Calculated properties

formula  system  functional  lowest zone-center optical phonon frequency (negative if imaginary) [cm^-1]
TiN  strained +5.4% in shear between [110] and [001]  PET-OMAD-S (machine-learned potential)  520.4